DFT results

We ran GGA-PBE on P substituting for Ge (site 1 of 7) in PbGe7 in P3m1 (1 in 28) and found that its DOS near EF (about ±0.4 eV) is 0.204 states/eV per atom.
When an elemental gallium-I(010) slab (t_film = 7.6 Å) is calculated with DFT-LDA (remark: doubtful: it includes the strain energy of another functional's geometry), the γ_surf is 1.04 J m-2. When Ga (Cmce) is measured, the mean surface energy is 0.77 J/m² (293 K).
We ran GGA-PBE on an ordered AlP0.75As0.25(11-20) slab in R3m, no. 160 (t_film = 3.9 Å) and found that its average distance from each atom to its closest neighbor is 2.320 Å, its film thickness (nucleus to nucleus) is 2.630 Å and its shortest interatomic distance is 2.300 Å.
When a substitutional Te impurity at the I site in a sheet of magnesium diiodide (1 out of 24) is calculated with HSE, the calculated widest DOS gap near the Fermi level EF is 3.132 eV, the calculated E_gap (HOMO-LUMO) is 0.857 eV, the total spin moment ms of the cell is 1 μ_B and the maximum site-projected spin moment is 0.410 μ_B.